[r2SCAN+rVV10] Tl2Ag2GeTe4 (#42): formation enthalpy = -0.2 eV per atom
[optB86b-vdW] orthorhombic CsAgCl2: formation enthalpy = -1.4 eV per atom